Relaxed structures from a DFT study of these cases:
- an N vacancy with added F near the interface of Si3N4 on Si(001)
- an N vacancy near the interface of Si3N4 on Si(001)

They can include metastable forms and reference structures, such as a clean host or a free molecule. Learned potentials proposed many of the starting structures, and made any amorphous part.

A periodic cell (FH18N71Si163), relaxed in r2SCAN:
253
Lattice="11.5491 0 0 0 11.5491 0 0.5542 0.4135 28.1478" pbc="T T T"
N 6.823 3.537 0.021
Si 6.556 8.941 0.05
N 11.351 5.048 0.097
N 6.561 10.622 0.164
H 0.054 6.013 0.273
N 3.996 3.981 0.497
N 4.138 0.182 0.608
Si 9.712 0.455 0.82
Si 9.876 4.57 0.984
Si 9.708 8.463 0.965
Si 2.441 3.479 1.168
Si 5.61 3.804 1.216
Si 2.801 7.722 1.335
Si 2.525 11.508 1.266
Si 5.634 11.397 1.442
Si 5.199 7.827 1.551
Si 9.955 2.374 2.222
Si 2.099 5.668 2.359
Si 9.749 6.393 2.386
Si 5.871 5.803 2.516
Si 9.624 10.193 2.489
Si 5.977 1.915 2.574
Si 2.149 9.625 2.595
Si 2.255 1.807 2.715
Si 5.71 9.659 2.948
Si 8.024 2.154 3.722
Si 0.163 6.051 3.711
Si 0.188 2.145 3.794
Si 7.858 6.044 3.78
Si 0.087 9.869 3.778
Si 3.952 5.762 3.891
Si 7.821 9.833 3.96
Si 4.139 1.922 4.059
Si 3.832 9.72 4.232
Si 0.178 4.101 5.116
Si 7.926 4.067 5.117
Si 0.159 0.215 5.195
Si 7.89 0.26 5.223
Si 0.159 7.915 5.152
Si 4.045 3.916 5.303
Si 3.945 7.684 5.323
Si 7.849 7.875 5.25
Si 4.004 0.112 5.495
Si 9.825 4.045 6.518
Si 9.806 0.166 6.599
Si 2.063 4.016 6.562
Si 6.021 4.017 6.56
Si 2.02 7.829 6.613
Si 5.928 7.824 6.602
Si 9.805 7.843 6.559
Si 2.011 0.189 6.685
Si 6.013 0.172 6.683
Si 9.817 2.135 7.915
Si 9.818 5.932 7.936
Si 9.809 9.754 7.949
Si 2.045 2.138 7.983
Si 5.984 2.132 7.978
Si 2.064 5.915 7.954
Si 5.976 5.916 7.957
Si 5.976 9.741 7.971
Si 2.074 9.751 7.966
Si 4.017 2.136 9.291
Si 7.917 2.132 9.314
Si 11.695 2.13 9.344
Si 4.018 5.938 9.279
Si 7.895 5.931 9.309
Si 11.724 5.911 9.326
Si 7.89 9.72 9.335
Si 11.727 9.723 9.339
Si 4.025 9.756 9.298
Si 4.031 0.163 10.587
Si 7.906 0.162 10.596
Si 11.735 11.697 10.611
Si 7.897 4.049 10.709
Si 11.735 4.044 10.729
Si 4.016 4.053 10.673
Si 4.03 7.826 10.689
Si 7.887 7.801 10.733
Si 11.748 7.794 10.73
Si 2.12 0.178 11.947
Si 5.966 0.195 11.912
Si 9.822 11.639 11.948
Si 5.933 4.065 12.035
Si 2.129 4.06 12.084
Si 9.822 4.056 12.075
Si 2.138 7.806 12.109
Si 5.933 7.806 12.09
Si 9.823 7.758 12.087
Si 9.849 2.034 13.227
Si 2.168 2.08 13.331
Si 5.904 2.1 13.294
Si 9.835 9.723 13.336
Si 2.103 9.827 13.319
Si 6.005 9.842 13.271
Si 2.163 5.908 13.591
Si 5.904 5.893 13.552
Si 9.831 5.902 13.578
Si 7.9 1.984 14.47
Si 11.755 2.008 14.573
Si 4.075 9.989 14.566
Si 7.906 9.68 14.654
Si 11.744 9.754 14.705
Si 4.044 2.166 14.767
Si 7.844 5.825 14.901
Si 11.788 5.913 14.978
Si 4.048 5.891 15.105
Si 7.932 11.678 15.85
Si 7.912 3.704 16.008
Si 4.146 8.183 15.967
Si 11.696 11.709 15.997
Si 4.047 0.258 16.108
Si 11.73 3.778 16.075
Si 7.809 7.826 16.16
Si 0.339 7.963 16.248
Si 4.006 3.769 16.552
H 9.658 9.764 17.143
Si 9.74 0.649 17.253
Si 9.813 3.127 17.259
Si 9.791 8.274 17.315
Si 6.111 11.648 17.284
Si 2.414 8.675 17.412
Si 2.03 11.785 17.403
Si 6.218 3.159 17.541
Si 5.928 8.5 17.453
Si 1.806 3.309 17.718
N 6.171 10.113 18.112
N 6.434 1.465 18.346
N 2.158 10.252 18.271
N 1.638 1.646 18.474
N 2.829 7.418 18.555
N 6.694 4.268 18.806
N 5.64 7.453 18.799
H 6.967 10.09 18.763
N 9.795 3.978 18.851
N 1.297 4.522 18.916
H 11.643 7.313 18.922
H 6.474 7.078 19.237
N 3.982 5.038 19.429
Si 10.006 11.128 19.369
Si 4.217 6.776 19.455
N 11.218 9.864 19.507
Si 8.22 4.079 19.62
Si 1.423 7.409 19.553
Si 9.881 8.698 19.625
Si 11.304 4.253 19.747
Si 1.342 10.161 19.84
F 4.927 2.558 19.884
Si 0.792 1.385 20.044
Si 6.411 1.67 20.072
Si 5.514 4.541 20.106
N 8.803 10.078 20.061
N 10.691 0.85 20.222
Si 2.41 4.889 20.242
H 10.062 1.626 20.391
H 6.086 5.827 20.52
N 7.693 2.667 20.574
N 0.452 2.931 20.649
N 1.84 8.765 20.582
N 1.726 6.354 20.795
H 6.201 9.139 20.797
N 1.645 11.592 20.818
N 9.264 7.782 20.986
H 3.987 10.134 20.958
N 8.309 5.058 21.058
N 10.889 5.072 21.254
N 4.216 6.916 21.282
N 5.905 0.91 21.541
Si 2.663 7.619 21.573
Si 8.367 9.302 21.573
N 6.648 9.523 21.63
Si 9.523 6.156 21.667
N 5.376 3.972 21.822
N 2.813 4.359 21.825
N 4.046 10.502 21.904
Si 11.172 3.477 22.03
Si 8.17 3.62 21.98
Si 4.237 5.332 22.236
Si 2.731 11.585 22.224
N 3.269 1.699 22.336
N 9.681 2.787 22.331
Si 5.707 10.812 22.289
Si 4.972 2.218 22.351
H 11.602 8.799 22.489
H 11.014 11.595 22.814
Si 2.397 3.091 22.865
N 11.312 8 23.042
N 2.432 8.085 23.122
N 0.723 2.979 23.225
N 8.96 9.575 23.22
N 9.253 6.446 23.406
N 7.946 3.848 23.706
Si 9.813 8.109 23.808
N 2.124 10.908 23.796
N 10.883 11.545 23.825
N 8.195 0.976 23.893
Si 9.057 2.455 23.884
N 4.199 5.847 23.892
Si 1.11 7.46 23.931
N 5.444 2.089 24
N 6.048 10.909 24.01
N 1.323 5.811 24.11
H 4.491 8.008 24.105
Si 9.216 11.114 24.197
Si 2.685 9.29 24.288
N 3.021 3.514 24.4
Si 6.586 0.929 24.543
H 0.546 5.314 24.536
Si 8.348 5.365 24.473
N 4.325 8.848 24.65
Si 2.781 5.197 24.763
Si 0.801 11.559 24.778
Si 11.921 2.74 24.865
N 6.987 6.314 24.888
Si 5.444 5.645 25.04
N 10.215 2.546 25.068
Si 4.406 2.823 25.175
N 1.414 8.481 25.31
Si 5.557 9.809 25.262
N 10.092 8.415 25.537
N 1.255 1.504 25.569
N 11.903 4.093 25.913
N 5.178 4.171 25.865
N 8.799 10.852 25.872
N 9.075 4.931 26.005
N 11.883 10.73 26.15
Si 10.253 3.76 26.244
Si 11.661 9.053 26.25
N 6.564 1.012 26.273
N 6.974 8.861 26.271
Si 8.812 9.23 26.35
N 3.883 1.74 26.393
Si 6.721 7.104 26.437
N 2.761 5.363 26.505
N 4.728 10.585 26.51
N 5.135 6.569 26.566
Si 5.006 0.627 27.042
Si 2.257 1.727 26.987
H 4.033 10.018 26.977
Si 4.387 5.122 27.108
Si 7.997 11.933 27.08
Si 1.368 4.59 27.174
H 10.174 3.276 27.62
Si 8.536 5.102 27.678
N 7.73 6.595 27.69
Si 11.979 11.074 27.833
N 9.029 1.331 27.935
N 2.008 3.202 27.965
N 11.592 9.246 28.021
N 2.009 11.885 28.028
H 7.721 2.985 28.118
H 8.34 7.317 28.065
H 2.97 8.323 28.054
N 8.836 8.988 28.058

A periodic cell (FH18N71Si163), relaxed in r2SCAN:
253
Lattice="11.5491 0 0 0 11.5491 0 0.5542 0.4135 28.1478" pbc="T T T"
N 6.841 3.525 0.025
N 11.376 5.039 0.083
Si 6.572 8.934 0.061
N 6.574 10.618 0.163
H 0.077 6.004 0.265
N 4.016 3.976 0.481
N 4.154 0.193 0.605
Si 9.726 0.448 0.816
Si 9.905 4.554 0.976
Si 9.723 8.453 0.972
Si 2.459 3.48 1.156
Si 5.626 3.802 1.215
Si 2.809 7.729 1.335
Si 2.539 11.515 1.263
Si 5.648 11.399 1.442
Si 5.206 7.827 1.556
Si 9.968 2.369 2.221
Si 2.11 5.672 2.353
Si 9.761 6.382 2.379
Si 5.879 5.803 2.517
Si 9.632 10.192 2.486
Si 5.985 1.918 2.578
Si 2.156 9.634 2.593
Si 2.263 1.815 2.71
Si 5.715 9.663 2.95
Si 8.031 2.164 3.722
Si 0.172 6.056 3.709
Si 0.197 2.152 3.794
Si 7.867 6.05 3.778
Si 0.093 9.88 3.778
Si 3.958 5.77 3.892
Si 7.826 9.843 3.96
Si 4.142 1.933 4.059
Si 3.835 9.731 4.232
Si 0.178 4.11 5.116
Si 7.926 4.078 5.118
Si 0.159 7.925 5.149
Si 0.16 0.226 5.196
Si 7.89 0.272 5.224
Si 7.85 7.884 5.249
Si 4.042 3.928 5.306
Si 3.943 7.696 5.325
Si 4.001 0.124 5.495
Si 9.823 4.061 6.52
Si 9.804 0.183 6.601
Si 2.059 4.033 6.566
Si 6.017 4.033 6.562
Si 2.015 7.846 6.615
Si 5.926 7.838 6.603
Si 9.804 7.859 6.559
Si 2.009 0.206 6.687
Si 6.01 0.188 6.684
Si 9.808 2.153 7.918
Si 9.809 5.95 7.939
Si 9.801 9.772 7.95
Si 5.974 2.148 7.98
Si 2.035 2.155 7.986
Si 2.051 5.933 7.96
Si 5.965 5.932 7.96
Si 2.065 9.771 7.969
Si 5.967 9.759 7.973
Si 4.005 2.158 9.294
Si 7.906 2.152 9.317
Si 11.684 2.155 9.348
Si 11.709 5.936 9.334
Si 4.005 5.96 9.284
Si 7.884 5.951 9.313
Si 7.88 9.743 9.337
Si 4.014 9.779 9.302
Si 11.715 9.751 9.343
Si 4.013 0.188 10.593
Si 7.888 0.185 10.601
Si 11.715 0.177 10.619
Si 3.997 4.074 10.677
Si 7.88 4.07 10.713
Si 11.716 4.067 10.737
Si 7.87 7.825 10.735
Si 11.729 7.826 10.733
Si 4.012 7.851 10.692
Si 5.947 0.226 11.918
Si 2.099 0.208 11.954
Si 5.913 4.091 12.037
Si 9.8 11.673 11.959
Si 2.109 4.086 12.091
Si 9.8 4.079 12.085
Si 2.116 7.837 12.112
Si 5.914 7.836 12.092
Si 9.803 7.796 12.091
Si 2.14 2.109 13.345
Si 5.88 2.131 13.304
Si 9.814 2.062 13.251
Si 9.8 9.761 13.348
Si 2.073 9.857 13.325
Si 5.973 9.874 13.274
Si 5.882 5.923 13.548
Si 2.141 5.94 13.592
Si 9.815 5.937 13.572
Si 7.861 2.035 14.504
Si 11.725 2.023 14.592
Si 4.042 10.029 14.57
Si 7.865 9.745 14.667
Si 11.711 9.776 14.712
Si 4.019 2.203 14.776
Si 7.828 5.881 14.886
Si 11.764 5.926 14.98
Si 4.026 5.936 15.101
Si 7.859 11.733 15.894
Si 7.902 3.787 16.015
Si 4.13 8.228 15.971
Si 11.653 11.721 16.018
Si 4.011 0.292 16.115
Si 11.702 3.792 16.095
Si 7.774 7.881 16.145
Si 11.85 7.973 16.245
Si 3.997 3.827 16.544
H 9.628 9.782 17.148
Si 9.687 0.673 17.267
Si 9.78 3.147 17.281
Si 9.751 8.291 17.307
Si 6.036 11.753 17.347
Si 2.374 8.661 17.404
Si 2.004 11.78 17.401
Si 6.211 3.294 17.547
Si 5.912 8.556 17.467
Si 1.797 3.307 17.715
N 6.111 10.174 18.15
N 6.381 1.668 18.312
N 2.122 10.235 18.259
N 1.61 1.639 18.469
N 2.788 7.394 18.547
N 5.657 7.378 18.73
H 6.421 6.714 18.838
H 6.869 10.144 18.844
N 9.765 3.959 18.89
N 6.647 4.413 18.859
N 1.309 4.515 18.933
H 11.597 7.182 18.921
N 4.011 5.022 19.424
Si 4.206 6.765 19.388
Si 9.94 11.136 19.379
Si 1.377 7.317 19.547
N 11.153 9.871 19.457
Si 9.836 8.696 19.617
F 4.528 0.937 19.704
Si 8.16 4.063 19.661
Si 11.301 4.232 19.752
Si 1.27 10.133 19.794
Si 0.774 1.361 20.031
Si 5.997 1.742 20.079
Si 5.368 4.109 20.103
N 8.763 10.063 20.102
N 10.668 0.85 20.217
Si 2.454 4.862 20.246
H 10.045 1.631 20.391
N 1.689 8.718 20.549
N 7.559 2.684 20.613
N 0.484 2.912 20.652
N 1.763 6.311 20.825
H 4.082 10.405 20.829
N 1.597 11.539 20.807
N 9.29 7.759 20.995
H 6.146 8.817 20.982
N 8.348 5.051 21.09
N 4.203 7.079 21.179
N 10.923 5.051 21.267
Si 2.635 7.692 21.521
N 6.028 0.734 21.644
H 6.56 5.425 21.611
Si 8.366 9.242 21.594
N 5.725 4.838 21.656
Si 9.566 6.135 21.678
N 6.637 9.325 21.718
N 3.08 4.307 21.782
N 4.026 10.432 21.852
Si 11.202 3.458 22.028
Si 8.199 3.561 21.969
Si 4.302 5.603 22.181
Si 2.668 11.469 22.2
N 9.717 2.743 22.321
Si 5.715 10.651 22.314
N 3.21 1.591 22.381
Si 4.909 1.732 22.423
H 11.596 8.749 22.447
Si 2.482 3.107 22.85
H 11.032 11.557 22.81
N 11.318 7.976 23.04
N 2.44 8.079 23.1
N 0.795 3.017 23.204
N 8.974 9.548 23.235
N 9.284 6.417 23.418
N 7.975 3.81 23.703
Si 9.827 8.083 23.82
N 2.122 10.85 23.792
N 10.904 11.521 23.821
N 8.23 0.946 23.908
Si 9.092 2.425 23.879
N 4.224 5.905 23.887
Si 1.121 7.435 23.907
N 5.454 2.061 23.981
N 6.052 10.853 24.035
N 1.364 5.787 24.062
H 4.475 7.951 24.181
Si 9.244 11.081 24.201
Si 2.686 9.248 24.304
N 3.063 3.521 24.395
Si 6.626 0.878 24.533
H 0.591 5.278 24.479
Si 8.379 5.327 24.472
Si 2.819 5.208 24.743
N 4.324 8.829 24.668
Si 11.978 2.743 24.838
Si 0.817 11.539 24.774
N 7.027 6.296 24.888
N 10.271 2.535 25.04
Si 5.475 5.65 25.025
Si 4.429 2.825 25.171
N 1.421 8.432 25.308
Si 5.564 9.771 25.3
N 1.29 1.489 25.545
N 10.109 8.394 25.548
N 5.211 4.171 25.841
N 11.941 4.092 25.89
N 8.824 10.831 25.88
N 9.1 4.89 26.007
N 11.918 10.705 26.148
Si 10.298 3.735 26.233
N 6.582 0.993 26.259
N 6.989 8.843 26.284
Si 11.679 9.028 26.254
N 3.911 1.731 26.377
Si 6.759 7.083 26.44
Si 8.831 9.213 26.36
N 2.792 5.365 26.485
N 4.737 10.57 26.532
N 5.169 6.562 26.56
Si 5.026 0.617 27.04
Si 2.28 1.72 26.973
H 4.038 10.017 27.011
Si 4.415 5.119 27.095
Si 8.018 11.921 27.077
Si 1.398 4.59 27.156
H 10.248 3.25 27.61
Si 8.566 5.075 27.676
N 7.769 6.574 27.688
Si 11.999 11.062 27.831
N 9.047 1.327 27.923
N 2.037 3.199 27.944
N 11.607 9.235 28.023
N 2.028 11.884 28.019
H 7.737 2.971 28.128
H 8.366 7.297 28.081
H 2.984 8.33 28.051
N 8.849 8.977 28.067

A periodic cell (FH18N71Si163), relaxed in r2SCAN:
253
Lattice="11.5491 0 0 0 11.5491 0 0.5542 0.4135 28.1478" pbc="T T T"
N 6.878 3.509 0.023
N 11.424 5.023 0.051
Si 6.59 8.926 0.063
H 0.114 5.993 0.219
N 6.603 10.612 0.159
N 4.052 3.929 0.443
N 4.181 0.214 0.579
Si 9.743 0.453 0.804
Si 9.955 4.544 0.959
Si 9.743 8.457 0.976
Si 2.491 3.464 1.128
Si 5.651 3.788 1.201
Si 2.568 11.521 1.238
Si 2.823 7.726 1.324
Si 5.666 11.401 1.423
Si 5.218 7.824 1.552
Si 9.987 2.368 2.216
Si 2.134 5.664 2.334
Si 9.788 6.375 2.363
Si 5.892 5.796 2.504
Si 9.64 10.2 2.482
Si 6.002 1.914 2.576
Si 2.17 9.639 2.573
Si 2.279 1.813 2.695
Si 5.719 9.668 2.94
Si 8.046 2.168 3.72
Si 0.194 6.053 3.697
Si 0.214 2.152 3.788
Si 7.884 6.048 3.76
Si 0.105 9.886 3.767
Si 3.97 5.77 3.882
Si 7.831 9.85 3.952
Si 4.152 1.935 4.052
Si 3.839 9.736 4.223
Si 0.185 4.113 5.11
Si 7.932 4.084 5.113
Si 0.168 7.927 5.137
Si 0.167 0.228 5.192
Si 7.894 0.276 5.222
Si 7.855 7.885 5.234
Si 4.044 3.931 5.301
Si 3.946 7.699 5.315
Si 4.001 0.128 5.49
Si 9.827 4.068 6.515
Si 9.808 7.864 6.548
Si 9.807 0.188 6.597
Si 2.061 4.04 6.565
Si 6.018 4.041 6.556
Si 5.928 7.843 6.591
Si 2.018 7.85 6.61
Si 2.01 0.21 6.689
Si 6.009 0.195 6.679
Si 9.804 2.161 7.913
Si 9.805 5.959 7.935
Si 9.797 9.776 7.944
Si 2.03 2.162 7.986
Si 5.967 2.158 7.975
Si 2.045 5.942 7.962
Si 5.958 5.941 7.956
Si 2.059 9.773 7.971
Si 5.963 9.763 7.966
Si 3.998 2.168 9.293
Si 7.898 2.165 9.311
Si 11.675 2.164 9.347
Si 11.7 5.948 9.34
Si 3.998 5.971 9.286
Si 7.876 5.964 9.308
Si 4.009 9.786 9.3
Si 7.873 9.751 9.331
Si 11.705 9.754 9.346
Si 4.001 0.198 10.589
Si 7.874 0.197 10.591
Si 11.701 0.185 10.616
Si 3.983 4.085 10.68
Si 7.863 4.083 10.709
Si 11.699 4.076 10.741
Si 7.854 7.836 10.735
Si 3.999 7.862 10.699
Si 11.708 7.835 10.751
Si 5.934 0.238 11.913
Si 2.084 0.22 11.951
Si 5.898 4.105 12.041
Si 9.78 11.686 11.95
Si 2.092 4.098 12.095
Si 9.777 4.093 12.085
Si 9.771 7.806 12.111
Si 2.102 7.853 12.123
Si 5.902 7.85 12.1
Si 9.786 2.074 13.244
Si 2.119 2.118 13.346
Si 5.862 2.142 13.302
Si 2.057 9.88 13.334
Si 5.957 9.894 13.278
Si 9.764 9.787 13.352
Si 5.858 5.936 13.558
Si 9.773 5.937 13.594
Si 2.117 5.952 13.6
Si 7.839 2.026 14.505
Si 11.694 2.05 14.583
Si 4.032 10.055 14.579
Si 7.836 9.773 14.689
Si 11.677 9.811 14.704
Si 4.001 2.211 14.774
Si 7.78 5.862 14.926
Si 11.734 5.954 14.983
Si 4.002 5.95 15.113
Si 7.815 11.761 15.943
Si 4.084 8.252 15.979
Si 11.604 11.756 16.012
Si 3.996 0.32 16.139
Si 7.849 3.735 16.054
Si 11.675 3.819 16.086
Si 7.747 7.891 16.148
Si 11.802 8.015 16.236
Si 3.974 3.822 16.548
H 9.579 9.819 17.148
Si 9.656 0.696 17.302
Si 9.76 3.171 17.285
Si 9.713 8.33 17.315
Si 1.955 0.294 17.382
Si 5.888 8.585 17.449
Si 2.303 8.766 17.376
Si 6.003 11.748 17.439
Si 6.168 3.154 17.617
Si 1.77 3.353 17.71
N 6.063 10.173 18.177
N 2.067 10.317 18.254
N 1.588 1.686 18.458
N 6.264 1.552 18.561
N 2.715 7.578 18.562
N 5.621 7.504 18.768
N 9.74 4.028 18.872
N 6.604 4.321 18.881
N 1.265 4.584 18.902
H 11.549 7.292 18.939
H 6.76 10.122 18.93
H 6.426 7.002 19.121
N 3.893 5.306 19.285
Si 4.131 6.985 19.391
Si 9.907 11.163 19.425
N 11.126 9.909 19.462
F 4.331 2.989 19.631
Si 1.32 7.451 19.576
Si 9.825 8.723 19.627
Si 8.159 4.091 19.672
Si 11.28 4.27 19.737
Si 1.241 10.208 19.808
Si 5.175 4.365 19.876
Si 0.776 1.395 20.033
N 10.667 0.875 20.239
Si 2.406 4.99 20.192
N 8.74 10.072 20.155
Si 6.416 1.654 20.369
H 10.054 1.662 20.418
N 7.787 2.661 20.635
N 0.475 2.951 20.611
N 1.646 8.819 20.609
N 1.713 6.411 20.818
N 1.612 11.59 20.81
H 4.074 10.225 20.869
N 9.313 7.754 20.991
N 8.341 5.075 21.105
N 4.168 7.185 21.183
H 6.125 8.485 21.18
N 10.928 5.071 21.262
N 5.635 4.882 21.448
N 6.119 0.409 21.549
H 6.552 5.333 21.465
Si 2.599 7.767 21.548
Si 8.361 9.185 21.625
N 3.05 4.382 21.7
Si 9.591 6.154 21.687
N 6.645 9.091 21.812
N 4.025 10.352 21.882
Si 11.27 3.485 22.026
Si 8.321 3.595 22.002
Si 4.283 5.655 22.126
Si 5.074 1.757 22.178
Si 2.723 11.484 22.207
N 3.309 1.573 22.273
Si 5.738 10.464 22.342
N 9.8 2.775 22.367
H 11.63 8.764 22.51
Si 2.574 3.08 22.741
H 11.062 11.542 22.802
N 11.344 7.963 23.063
N 2.451 8.075 23.139
N 0.877 2.994 23.159
N 9.001 9.522 23.246
N 9.322 6.405 23.425
N 8.008 3.798 23.707
N 4.284 5.898 23.84
Si 9.855 8.07 23.842
N 2.156 10.848 23.799
N 10.935 11.498 23.813
N 8.264 0.914 23.878
N 5.508 1.955 23.871
Si 9.128 2.393 23.895
Si 1.144 7.417 23.942
N 1.409 5.769 24.048
N 6.105 10.76 24.042
H 4.465 7.911 24.235
Si 9.275 11.056 24.194
N 3.151 3.497 24.288
Si 2.704 9.247 24.331
Si 6.64 0.815 24.488
H 0.653 5.249 24.486
Si 8.426 5.312 24.483
Si 2.879 5.165 24.684
N 4.331 8.798 24.713
Si 12.033 2.731 24.794
Si 0.847 11.531 24.767
N 7.078 6.283 24.883
N 10.323 2.504 25.037
Si 4.508 2.762 25.049
Si 5.529 5.62 24.987
N 1.437 8.421 25.339
Si 5.589 9.729 25.327
N 1.332 1.483 25.519
N 10.131 8.377 25.567
N 5.268 4.119 25.763
N 11.988 4.08 25.85
N 8.851 10.812 25.875
N 9.149 4.859 26.009
N 11.934 10.707 26.145
N 6.614 0.964 26.223
Si 10.356 3.706 26.225
N 3.955 1.723 26.315
N 7.008 8.814 26.303
Si 11.695 9.03 26.268
N 2.85 5.302 26.428
Si 6.792 7.049 26.442
Si 8.849 9.198 26.367
N 5.211 6.5 26.539
N 4.77 10.555 26.547
Si 2.333 1.713 26.933
Si 5.057 0.617 27.008
Si 4.468 5.038 27.039
H 4.047 10.025 27.016
Si 1.446 4.57 27.117
Si 8.04 11.91 27.059
H 10.343 3.239 27.61
Si 8.608 5.054 27.676
N 7.809 6.551 27.688
Si 12.027 11.074 27.824
N 9.069 1.325 27.902
N 2.072 3.182 27.92
H 3.002 8.323 28.039
N 11.626 9.248 28.033
N 2.065 11.884 27.991
H 7.772 2.954 28.125
H 8.398 7.283 28.077
N 8.868 8.966 28.075
